According to SevenNet-0 (machine-learned potential), triclinic Sn2Ge3C5Si2 in P1, No. 1 has a G_Hill of 43.47 GPa, a Young's modulus (Voigt–Reuss–Hill average) of 114.9 GPa, a maximum zone-centre vibrational frequency of the computational cell of 872.0 cm^-1, a Poisson's ratio (Hill) of 0.322, a vL (polycrystal) of 5.497 km s⁻¹ and a S-wave velocity of the polycrystalline material of 2.817 km s⁻¹. According to MACE-MPA-0 (machine-learned potential), InAlBAs3 in P3m1 has a G_Hill of 25.66 GPa, a Young's modulus (Voigt–Reuss–Hill average) of 68.51 GPa, an elastic stiffness c11 of 104.7 GPa, an elastic stiffness c12 of 53.36 GPa, an elastic stiffness c13 of 44.75 GPa and an elastic stiffness c33 of 128.4 GPa. At the PET-OMat-S (machine-learned potential) level, hexagonal ordered Zr0.5Ti0.5As in P-6m2, No. 187 shows a G_Hill of 65.47 GPa, a Young's modulus (Voigt–Reuss–Hill average) of 165.7 GPa, an elastic stiffness c11 of 172.7 GPa, an elastic stiffness c12 of 76.14 GPa, an elastic stiffness c13 of 93.24 GPa and an elastic stiffness c33 of 194.2 GPa. According to PBEsol, tetragonal Pb4CdTe5 in I4/mmm, No. 139 has a G_Hill of 25.24 GPa, a Young's modulus (Voigt–Reuss–Hill average) of 63.80 GPa, an elastic stiffness c11 of 77.00 GPa, an elastic stiffness c12 of 47.03 GPa and an elastic stiffness c13 of 9.16 GPa. According to PET-MAD-S 1.6 (machine-learned potential), tetragonal ordered Rb2Se0.5Te0.5 in P4/mmm, No. 123 has a G_Hill of 6.32 GPa, a Young's modulus (Voigt–Reuss–Hill average) of 16.40 GPa, an elastic stiffness c11 of 21.96 GPa, an elastic stiffness c12 of 10.05 GPa, an elastic stiffness c13 of 8.39 GPa and an elastic stiffness c33 of 24.11 GPa. At the SevenNet-l3i5 (machine-learned potential) level, tetragonal Ti3RhNi2 in P4/mmm, No. 123 shows a G_Hill of 26.94 GPa, a Young's modulus (Voigt–Reuss–Hill average) of 76.94 GPa, an elastic stiffness c11 of 199.9 GPa, an elastic stiffness c12 of 157.3 GPa, an elastic stiffness c13 of 170.8 GPa and an elastic stiffness c33 of 205.9 GPa. According to LDA, trigonal GaAl2BAs4 in P3m1, No. 156 has a G_Hill of 45.32 GPa, a Young's modulus (Voigt–Reuss–Hill average) of 115.2 GPa, an elastic stiffness c11 of 142.9 GPa, an elastic stiffness c12 of 54.81 GPa, an elastic stiffness c13 of 41.09 GPa and an elastic stiffness c33 of 200.8 GPa. At the PET-OMAD-S (machine-learned potential) level, BaPtS in P63/mmc shows a G_Hill of 37.20 GPa, a Young's modulus (Voigt–Reuss–Hill average) of 96.61 GPa, an elastic stiffness c11 of 153.4 GPa, an elastic stiffness c12 of 79.07 GPa, an elastic stiffness c13 of 38.43 GPa and an elastic stiffness c33 of 118.5 GPa. At the EAM (force field) level, tetragonal WTi2Pt in P4/mmm, No. 123 shows a G_Hill of 62.94 GPa, a Young's modulus (Voigt–Reuss–Hill average) of 170.7 GPa, an elastic stiffness c11 of 320.3 GPa, an elastic stiffness c12 of 109.0 GPa, an elastic stiffness c13 of 168.7 GPa and an elastic stiffness c33 of 241.2 GPa. At the PBEsol level, monoclinic Ba2LaTaO6 in C2/m, No. 12 shows a G_Hill of 44.52 GPa, a Young's modulus (Voigt–Reuss–Hill average) of 120.1 GPa, a Poisson's ratio (Hill) of 0.348, a vL (polycrystal) of 5.142 km s⁻¹ and a S-wave velocity of the polycrystalline material of 2.481 km s⁻¹. According to PET-MAD-S 1.6+D3(BJ) (machine-learned potential), monoclinic CdBiSbF8 in Cm, No. 8 has a G_Hill of 18.74 GPa, a Young's modulus (Voigt–Reuss–Hill average) of 48.88 GPa and a Poisson's ratio (Hill) of 0.304. According to PET-OMat-S (machine-learned potential), orthorhombic Ca3YLu2Co6 in Cmmm, No. 65 has a G_Hill of 28.91 GPa, a Young's modulus (Voigt–Reuss–Hill average) of 70.88 GPa, a Poisson's ratio (Hill) of 0.226, a vL (polycrystal) of 3.504 km s⁻¹, a S-wave velocity of the polycrystalline material of 2.084 km s⁻¹ and a Debye temperature from elastic constants of 257.6 K. At the PET-OMat-S (machine-learned potential) level, tetragonal ZrTaRu in I4mm, No. 107 shows a G_Hill of 81.05 GPa, a Young's modulus (Voigt–Reuss–Hill average) of 211.5 GPa, an elastic stiffness c11 of 300.4 GPa, an elastic stiffness c12 of 132.5 GPa, an elastic stiffness c13 of 131.2 GPa and an elastic stiffness c33 of 243.1 GPa. At the PET-OMat-S (machine-learned potential) level, rhombohedral ScSbO3 in R3m, No. 160 shows a G_Hill of 33.43 GPa, a Young's modulus (Voigt–Reuss–Hill average) of 88.49 GPa, an elastic stiffness c11 of 167.3 GPa, an elastic stiffness c12 of 84.83 GPa, an elastic stiffness c13 of 36.35 GPa and an elastic stiffness c33 of 125.0 GPa. At the PET-OMat-S (machine-learned potential) level, tetragonal Sc3RhGa2 in P4/mmm, No. 123 (remark: doubtful: it relaxed to a cell whose proportions differ from the given one's by over 8%) shows a G_Hill of 35.07 GPa, a Young's modulus (Voigt–Reuss–Hill average) of 93.19 GPa, an elastic stiffness c11 of 133.3 GPa, an elastic stiffness c12 of 63.94 GPa, an elastic stiffness c13 of 84.53 GPa and an elastic stiffness c33 of 92.16 GPa. According to SevenNet-0+D3(BJ) (machine-learned potential), monoclinic ordered Mg0.25Cd0.25Zn0.5Te in Cm, No. 8 has a G_Hill of 12.31 GPa, a Young's modulus (Voigt–Reuss–Hill average) of 33.79 GPa, a maximum zone-centre vibrational frequency of the computational cell of 264.3 cm^-1, a Poisson's ratio (Hill) of 0.372, a vL (polycrystal) of 3.399 km s⁻¹ and a S-wave velocity of the polycrystalline material of 1.534 km s⁻¹. According to PET-OMAD-S (machine-learned potential), NaTlCdTe2 in C2/m has a G_Hill of 9.27 GPa, a Young's modulus (Voigt–Reuss–Hill average) of 24.31 GPa, a Poisson's ratio (Hill) of 0.312, a vL (polycrystal) of 2.346 km s⁻¹, a S-wave velocity of the polycrystalline material of 1.227 km s⁻¹ and a Debye temperature from elastic constants of 128.6 K. According to PET-OMAD-S (machine-learned potential), Mg2ZrO4 in C2/m has a G_Hill of 56.48 GPa, a Young's modulus (Voigt–Reuss–Hill average) of 148.4 GPa, a Poisson's ratio (Hill) of 0.314, a vL (polycrystal) of 7.442 km s⁻¹, a S-wave velocity of the polycrystalline material of 3.877 km s⁻¹ and a Debye temperature from elastic constants of 551.2 K. At the rigid-ion Morse (force field) level, Ba2SnO4 in Pbam (remark: doubtful: it relaxed to a cell whose proportions differ from the given one's by over 8%) shows a G_Hill of 36.81 GPa, a Young's modulus (Voigt–Reuss–Hill average) of 96.79 GPa, a Poisson's ratio (Hill) of 0.315, a vL (polycrystal) of 4.607 km s⁻¹, a S-wave velocity of the polycrystalline material of 2.396 km s⁻¹ and a Debye temperature from elastic constants of 310.9 K. At the PET-OMat-S (machine-learned potential) level, tetragonal Mn4Pd in I4/mmm, No. 139 (remark: not the ground state) shows a G_Hill of 90.14 GPa, a Young's modulus (Voigt–Reuss–Hill average) of 172.6 GPa, a Poisson's ratio (Hill) of -0.042, a vL (polycrystal) of 4.371 km s⁻¹, a S-wave velocity of the polycrystalline material of 3.153 km s⁻¹ and a Debye temperature from elastic constants of 443.9 K. At the PET-OMat-S (machine-learned potential) level, tetragonal Hf2TiInC in P4/mmm, No. 123 shows a G_Hill of 77.32 GPa, a Young's modulus (Voigt–Reuss–Hill average) of 196.4 GPa, an elastic stiffness c11 of 269.6 GPa, an elastic stiffness c12 of 81.56 GPa, an elastic stiffness c13 of 79.83 GPa and an elastic stiffness c33 of 258.6 GPa. At the PET-OMat-S+D3(BJ) (machine-learned potential) level, cubic Rb2PdH6 in Fm-3m, No. 225 shows a G_Hill of 7.16 GPa, a Young's modulus (Voigt–Reuss–Hill average) of 18.72 GPa, an elastic stiffness c11 of 25.41 GPa, an elastic stiffness c12 of 11.59 GPa, an elastic stiffness c44 of 7.33 GPa and a Poisson's ratio (Hill) of 0.307. At the PET-OMAD-S+D3(BJ) (machine-learned potential) level, cubic LiLuC in F-43m, No. 216 shows a G_Hill of 55.50 GPa, a Young's modulus (Voigt–Reuss–Hill average) of 149.9 GPa, an elastic stiffness c11 of 297.0 GPa, an elastic stiffness c12 of 102.9 GPa, an elastic stiffness c44 of 37.49 GPa and a Poisson's ratio (Hill) of 0.351. At the PBEsol level, Cs2CaCdBr6 in Fm-3m shows a G_Hill of 12.14 GPa, a Young's modulus (Voigt–Reuss–Hill average) of 31.46 GPa, an elastic stiffness c11 of 49.66 GPa, an elastic stiffness c12 of 13.62 GPa and an elastic stiffness c44 of 9.28 GPa. At the PET-OMAD-S (machine-learned potential) level, trigonal ordered HgS0.125Se0.875 in P3m1, No. 156 shows a G_Hill of 12.94 GPa, a Young's modulus (Voigt–Reuss–Hill average) of 35.75 GPa, an elastic stiffness c11 of 67.83 GPa, an elastic stiffness c12 of 44.94 GPa, an elastic stiffness c13 of 36.74 GPa and an elastic stiffness c33 of 80.61 GPa. At the SevenNet-l3i5 (machine-learned potential) level, rhombohedral CsScS2 in R-3m, No. 166 shows a G_Hill of 26.57 GPa, a Young's modulus (Voigt–Reuss–Hill average) of 67.10 GPa, an elastic stiffness c11 of 84.14 GPa, an elastic stiffness c12 of 27.70 GPa, an elastic stiffness c13 of 27.13 GPa and an elastic stiffness c33 of 92.01 GPa. At the r²SCAN level, monoclinic Sc2InYN4 in P2/m, No. 10 shows a G_Hill of 128.1 GPa, a Young's modulus (Voigt–Reuss–Hill average) of 314.1 GPa, a Poisson's ratio (Hill) of 0.226, a vL (polycrystal) of 7.918 km s⁻¹ and a S-wave velocity of the polycrystalline material of 4.712 km s⁻¹. At the PBEsol level, triclinic Cu2CdGeSe3S in P1, No. 1 shows a G_Hill of 25.20 GPa, a Young's modulus (Voigt–Reuss–Hill average) of 67.33 GPa, a maximum zone-centre vibrational frequency of the computational cell of 321.4 cm^-1, a formation energy referenced to the I-4 phases of Cu2CdGeSe4 and Cu2CdGeS4 of 2.469 meV/atom, a Poisson's ratio (Hill) of 0.336 and a vL (polycrystal) of 4.295 km s⁻¹. At the PET-OMAD-S (machine-learned potential) level, cubic MgO2 in Pa-3, No. 205 shows a G_Hill of 84.25 GPa, a Young's modulus (Voigt–Reuss–Hill average) of 208.2 GPa, an elastic stiffness c11 of 241.4 GPa, an elastic stiffness c12 of 76.34 GPa, an elastic stiffness c44 of 85.42 GPa and a Poisson's ratio (Hill) of 0.236. According to PET-OMat-S (machine-learned potential), Nb2WB6 in R-3m has a G_Hill of 184.0 GPa, a Young's modulus (Voigt–Reuss–Hill average) of 452.1 GPa, an elastic stiffness c11 of 570.8 GPa, an elastic stiffness c12 of 132.1 GPa, an elastic stiffness c13 of 176.6 GPa and an elastic stiffness c33 of 404.2 GPa. At the PBEsol level, monoclinic ordered PtGeTe0.5S0.5 in P21, No. 4 shows a G_Hill of 71.14 GPa, a Young's modulus (Voigt–Reuss–Hill average) of 181.6 GPa, a maximum zone-centre vibrational frequency of the computational cell of 296.7 cm^-1, a formation energy referenced to the P213 phases of PtGeTe and PtGeS of 64.89 meV/atom, a Poisson's ratio (Hill) of 0.277 and a vL (polycrystal) of 4.732 km s⁻¹. At the PBEsol level, monoclinic ordered Ge0.5Si0.5O2 in P2/c, No. 13 shows a G_Hill of 170.5 GPa, a Young's modulus (Voigt–Reuss–Hill average) of 423.4 GPa, a Poisson's ratio (Hill) of 0.242, a vL (polycrystal) of 9.634 km s⁻¹ and a S-wave velocity of the polycrystalline material of 5.624 km s⁻¹.